GeAsSe (Pnna), -1.5% biaxial strain in the (001) plane
functional: HSE06+D3(BJ)
calculated band-gap energy: 2.49 eV

MgHfGeO5 (Cmc21)
functional: r²SCAN+D3(BJ)-ATM
ε(0): 13.2

SrCa5P3At3 (Cm), at 6 GPa
functional: PET-MAD-S 1.6+D3(BJ) (machine-learned potential)
average volume per atom: 27.3 A^3/atom

TiW2O8 (P-3m1), on the lattice of HfW2O8
functional: r²SCAN+rVV10
remark: doubtful: it relaxed to a cell whose proportions differ from the given one's by over 8%
calculated band-gap energy: 2.75 eV

Zn<sub>5</sub>SeTe<sub>4</sub> (I-4m2)
functional: DFT (PBEsol)
elastic stiffness coefficient c<sub>13</sub>: 41.99 GPa
elastic stiffness coefficient c<sub>33</sub>: 72.85 GPa
elastic stiffness coefficient c<sub>44</sub>: 33.02 GPa
Poisson's ratio (Hill): 0.297
polycrystalline P-wave velocity: 3.884 km/s
transverse elastic wave velocity in the polycrystal: 2.088 km/s

Co2GaAl (Fm-3m)
functional: DFT (r2SCAN)
bulk modulus B<sub>0</sub>: 202 GPa

AuCaSrAs (F-43m), on the lattice of SrCaAuSb
functional: MS2
calculated minimum vertical band gap: 0.503 eV

Al<sub>2</sub>BiLaO<sub>6</sub> (R3), +1% biaxial strain in the (0001) plane
functional: DFT (r2SCAN)
lowest Γ-point phonon frequency excluding acoustic modes (imaginary reported as negative): 76.97 1/cm
mean electronic dielectric constant ε<sub>∞</sub>: 5.022
zero-frequency electronic refractive index (directional average): 2.241
linear birefringence (e-ray index minus o-ray index): -0.047

IBr (Cmcm), on the lattice of ICl
functional: optB88-vdW
remark: doubtful: it relaxed to a cell whose proportions differ from the given one's by over 8%
lowest Γ-point phonon frequency excluding acoustic modes (imaginary reported as negative): 41.19 1/cm

Ti<sub>2</sub>Se (P6<sub>3</sub>/mmc)
functional: DFT (PBEsol)
electronic DOS in a window of about ±0.2 eV centered on the Fermi energy: 0.603 states/eV per atom

chalcostibite CuSbS2 (Pnma), -1.6% biaxial strain in the (001) plane
functional: DFT (r2SCAN)
energy relative to the unstrained structure: 3.670 meV per atom
half-trace of the in-plane stress tensor (compression negative): -1.789 GPa

K2AuBr2Cl2 (Cmmm)
functional: HISS+SOC
electronic DOS in a window of about ±0.2 eV centered on the Fermi energy: 0.439 states/eV per atom

BiLuRa<sub>2</sub>O<sub>6</sub> (Fm-3m)
functional: DFT-LDA
formation energy: -2.77 eV atom⁻¹

Mg<sub>2</sub>SrCs<sub>2</sub>S<sub>4</sub> (C2/m)
functional: DFT (r2SCAN)
remark: doubtful
harmonic mean of the directional hole effective masses: 1.135 m_e

InTi<sub>3</sub>N (Pm-3m), +4.5% uniaxial strain along [001]
functional: AM05
average volume per atom: 14.4 A^3/atom

LaKSe<sub>2</sub> (P-3m1)
functional: DFT (PBEsol)
elastic stiffness coefficient c<sub>13</sub>: 14.69 GPa
elastic stiffness coefficient c<sub>33</sub>: 58.83 GPa
elastic stiffness coefficient c<sub>44</sub>: 12.63 GPa
Poisson's ratio (Hill): 0.278
polycrystalline P-wave velocity: 3.573 km/s
transverse elastic wave velocity in the polycrystal: 1.981 km/s